Calculated properties

RbHgSe (space group Cmcm) by MACE-MPA-0 (machine-learned potential) -> wavenumber of the lowest-lying optical phonon at the Brillouin zone centre (negative if imaginary) -90.92 cm⁻¹
tetragonal Pb₂AlSbO₆ (space group No. 123) by MACE-MPA-0 (machine-learned potential) -> wavenumber of the lowest-lying optical phonon at the Brillouin zone centre (negative if imaginary) -26.17 cm⁻¹
monoclinic IrPtNi₂Si₄ (space group No. 6) by MACE-MPA-0 (machine-learned potential) -> wavenumber of the lowest-lying optical phonon at the Brillouin zone centre (negative if imaginary) 78.61 cm⁻¹
hexagonal CuZnO₂ (space group No. 187) by PBE -> wavenumber of the lowest-lying optical phonon at the Brillouin zone centre (negative if imaginary) 139.9 cm⁻¹
wurtzite InAs by PBE -> wavenumber of the lowest-lying optical phonon at the Brillouin zone centre (negative if imaginary) 38.19 cm⁻¹
tetragonal Bi₂O₂Te (space group No. 139), cell parameters taken from Bi₂O₂Se by PBEsol -> wavenumber of the lowest-lying optical phonon at the Brillouin zone centre (negative if imaginary) 81.99 cm⁻¹
Al3As2Sb (space group Imm2), +2.4% uniaxial strain along [100], other dimensions held by PBEsol -> wavenumber of the lowest-lying optical phonon at the Brillouin zone centre (negative if imaginary) 74.08 cm⁻¹
orthorhombic ErScC₄ (space group No. 47) by PET-OMat-S (machine-learned potential) -> wavenumber of the lowest-lying optical phonon at the Brillouin zone centre (negative if imaginary) -186.3 cm⁻¹
CSi3 (space group P-4m2), at 3 GPa by Tersoff (force field) -> wavenumber of the lowest-lying optical phonon at the Brillouin zone centre (negative if imaginary) 331.9 cm⁻¹
MgAlSe2I (space group P2/m), +3.6% shear strain between [001] and [010] by PBEsol -> wavenumber of the lowest-lying optical phonon at the Brillouin zone centre (negative if imaginary) 38.43 cm⁻¹, average high-frequency dielectric constant 6.644, directionally averaged long-wavelength refractive index 2.578
tetragonal ordered Ta₀.₅Nb₀.₅Ru (space group No. 123) by AM05 -> wavenumber of the lowest-lying optical phonon at the Brillouin zone centre (negative if imaginary) 109.9 cm⁻¹
tetragonal CaPbSn₂O₆ (space group No. 123) by MACE-MPA-0 (machine-learned potential) -> wavenumber of the lowest-lying optical phonon at the Brillouin zone centre (negative if imaginary) -128.4 cm⁻¹